DFT results

the reaction AlH(N(CH3)3)* → Al(N(CH3)3)* + H* on Al-terminated D023-ZrAl3(110) was studied in rev-vdW-DF2, where its Al-H bond length in the transition state (breaking bond) equals 2.85 Å, its TS imaginary mode frequency with a frozen slab (absolute value) equals 50 cm⁻¹, its q_Bader(ads) at the TS equals -0.56 e and its ZPE correction to the forward barrier equals -0.03 eV.